Calculated properties

According to r2SCAN+rVV10, Ba-doped polar orthorhombic ZrO2 (Pca2₁) with Ba on 3.12% of cation sites and charge-compensating vacancies on 1.56% of O sites ((111) growth plane, -1% biaxial strain, disorder represented by a single quasi-random Zr31BaO63 supercell) has an effective coordination number of Ba of 6.9, a mean bond length around Ba of 2.593 angstrom, an effective coordination number of Zr of 6.6, a mean bond length around Zr of 2.137 angstrom, an effective coordination number of O of 3.3 and a mean bond length around O of 2.137 angstrom.
According to r2SCAN+rVV10, charge-compensated Ba-doped HfO2, space group Pbcn (No. 60), 3.12% cation-site doping, 1.56% of O sites vacant (lattice-matched to the polar phase's (111) plane under +3% biaxial strain, own minimum-energy orientation, cation disorder from a single Hf31BaO63 SQS) has an effective coordination number of Ba of 6.8, a mean bond length around Ba of 2.628 angstrom, an effective coordination number of Hf of 5.8, a mean bond length around Hf of 2.096 angstrom, an effective coordination number of O of 2.9 and a mean bond length around O of 2.098 angstrom.